Simulation summary

PET-MAD-S 1.6+D3(BJ) (machine-learned potential) predicts that AsKTe2 in No. 160 (remark: without LO-TO splitting) has a highest-frequency Γ mode without LO–TO splitting of 190 cm^-1.